When the (110) surface of In32BP31 [P-43m] is calculated with r²SCAN, the surface energy γ is 0.7 J/m².
We ran r2SCAN+rVV10 on the KCs3 (10-12) surface [P63/mmc, hexagonal] (remark: perhaps lowered by a distortion) and found that its surface energy γ is 0.1 J/m².
We ran r²SCAN on the Cu4KS4 (10-10) surface [P-3m1, trigonal] and found that its surface energy γ is 0.4 J/m².
We ran r²SCAN on the Ga2Pd2Sr (1 0 4) surface [P4/nmm, tetragonal] and found that its surface energy γ is 1.0 J/m².
We ran r²SCAN on the Zn8Hg7MgS16 (3 2 1) surface [P1, triclinic] and found that its surface energy γ is 0.3 J/m².
We ran r²SCAN on the Al2Ga2Pr (1 1 6) surface [I4/mmm, tetragonal] and found that its surface energy γ is 0.9 J/m².
When the (210) surface of Rh2SnAs [P21/c] is calculated with r²SCAN, the surface energy γ is 1.3 J/m².
When the BiSnZnAs (10-11) surface [R3m, rhombohedral] is calculated with r2SCAN+rVV10, the surface energy γ is 0.5 J/m².
When the (001) surface of Ag4SnSe5 [P21/c] is calculated with r2SCAN+rVV10, the surface energy γ is 0.3 J/m².
When the MnSb3 (2 1 1) surface [Im-3, cubic] is calculated with r²SCAN, the surface energy γ is 0.5 J/m².
When the (101) surface of SrLaAgS3 [Pnma] is calculated with r²SCAN, the surface energy γ is 0.6 J/m².
We ran r²SCAN on the Al2SeO6 (1 0 1) surface [Pnnm, orthorhombic] and found that its surface energy γ is 1.0 J/m².
When the GaPdMg4 (3 3 1) surface [F-43m, cubic] is calculated with r²SCAN, the surface energy γ is 1.0 J/m².
We ran GGA-PBEsol on the Ti2CSb (10-12) surface [P63/mmc, hexagonal] and found that its surface energy γ is 1.6 J/m².
When the (211) surface of Au5Hg8 [I-43m] is calculated with r²SCAN (remark: perhaps lowered by a distortion), the surface energy γ is 0.3 J/m².
We ran r²SCAN on the Zn2BaO3 (3 1 0) surface [Cmc21, orthorhombic] and found that its surface energy γ is 0.9 J/m².
When the (10-17) surface of NaNdO2 [R-3m] is calculated with r²SCAN, the surface energy γ is 0.8 J/m².
We ran r²SCAN on the GaMo6Ge (1 1 1) surface [Pm-3, cubic] and found that its surface energy γ is 3.0 J/m².
When the Dy2SeS (01-12) surface [R3m, rhombohedral] is calculated with r2SCAN+rVV10, the surface energy γ is 1.1 J/m².
We ran r²SCAN on the GaInTe (1 0 1) surface [I41md, tetragonal] and found that its surface energy γ is 0.3 J/m².
We ran r²SCAN on the (1 3 -1) face of farringtonite (magnesium phosphate) and found that its surface energy γ is 1.0 J/m².
We ran r²SCAN on the (102) surface of AgZn2BO4 [I-4] and found that its surface energy γ is 0.7 J/m².
We ran r²SCAN on the CsCl-type IrSc (1 1 1) surface and found that its surface energy γ is 2.3 J/m².
We ran r²SCAN on the (011) surface of Ho2Nb3Si4 [Pnma] and found that its surface energy γ is 2.1 J/m².
We ran r²SCAN on the IrTaSi (1 1 2) surface [Pnma, orthorhombic] and found that its surface energy γ is 2.4 J/m².
We ran r²SCAN on the L21 SnMnCo2 (1 1 0) surface and found that its surface energy γ is 1.8 J/m².
When the InMgCuTe3 (1 1 2) surface [I-42d, tetragonal] is calculated with r²SCAN (remark: may be polar), the surface energy γ is 0.4 J/m².
We ran r2SCAN+rVV10 on the Pb3NaTe4 (1 1 0) surface [Cmmm, orthorhombic] and found that its surface energy γ is 0.5 J/m².
When the GaMgGeN3 (0 1 0) surface [Cc, monoclinic] is calculated with r²SCAN, the surface energy γ is 1.8 J/m².
When the ZnNiTb (11-21) surface [P-62m, hexagonal] (spin polarisation off) is calculated with r²SCAN, the surface energy γ is 1.3 J/m².
We ran r²SCAN on the K2N3Br (10-14) surface [R-3m, rhombohedral] and found that its surface energy γ is 0.1 J/m².
When the Al2Nb3 (1 1 1) surface [P4/mbm, tetragonal] is calculated with r²SCAN, the surface energy γ is 2.5 J/m².